Simulation summary

With transition-state theory on rev-vdW-DF2//r²SCAN+rVV10, we obtain for the reaction PH2(tBu) → PH(tBu)* + H* (PH2(tBu) = (tert-butyl)phosphine) on Cl-covered Si$_{0.5}$Ge$_{0.5}$(100)-(2×1) in which both atoms of every dimer carry one Cl each (10 Pa gas pressure, 1.22 nm² cell) (remark: this method missed its lab check on sticking probabilities; a lower, reacted state exists; one random arrangement of the alloy; the product can fall back, so it assumes a further step that takes 1 s; with estimated vibrations) a log10(r$_{net}$ / s⁻¹) per site at 150 °C, competing reactions neglected of -17.6, a log10(r$_{net}$ / s⁻¹) per site at 250 °C, competing reactions neglected of -16.7, a log10(r$_{net}$ / s⁻¹) per site at 350 °C, competing reactions neglected of -16.1 and a log10(r$_{net}$ / s⁻¹) per site at 450 °C, competing reactions neglected of -15.7.
Calculations on the reaction Mo(PhEt)2 → Mo(PhEt)* + PhEt (Mo(PhEt)2 = bis(ethylbenzene)molybdenum) on 4H-SiC(0001) slab with every top-layer silicon atom terminated by one OH group (10 Pa gas pressure, 0.98 nm² cell) with transition-state theory on rev-vdW-DF2//r²SCAN+rVV10 (remark: this method missed its lab check on sticking probabilities; a lower path may exist; crowded by its periodic images; on the hexagonally stacked one of this polytype's two terraces; the path was followed in a higher electronic state; the saddle covers only part of the step; the saddle may be that of another motion) yield a log10 of the back-reaction rate constant in s⁻¹ at 250 °C of 2.8 and a base-10 logarithm of the reactive sticking coefficient, 250 °C of -21.0.
With r²SCAN+rVV10, we obtain for the reaction Si-H* + MoCl5 → Si-Cl* + MoHCl4 on β-Si$_{3}$N$_{4}$(0001) functionalized with Si-H (6.0 nm⁻²) and NH (6.0 nm⁻²) (1.50 nm² periodic slab model) (remark: this method missed its lab check on barriers; includes a rearrangement of the surface; the adsorbed molecule has a nearly broken bond) an activation energy E$_{a}$ referenced to the adsorbed state of 1.35 eV.
Calculations on the reaction GeCl4 → GeCl3* + Cl* (with one of the surface's OH pulled off it and onto the Ge, so that the unit has no bond to the surface) on non-crystalline Al$_{2}$O$_{3}$ with 7.2 surface OH groups per square nanometer (1.11 nm² periodic slab model) with ωB97M-V//r²SCAN+rVV10 (remark: r2SCAN+rVV10 missed its lab check on barriers; a lower path may exist; includes a surface proton's move; one patch of a glass that a learned potential made; the saddle may be that of another motion; the slab has a lower form) yield an activation energy E$_{a}$ referenced to the adsorbed state of 0.93 eV.